Simulation summary

* Zn at the symmetric Σ17 [001] tilt grain boundary with (530) boundary plane in bcc Mo, solute concentration at the boundary of 1 atom/0.87 nm²: r2SCAN meta-GGA (remark: this method missed its lab check) segregation energy at the most stable site, relative to a substitutional site in bulk Mo (negative = favorable segregation) -0.55 eV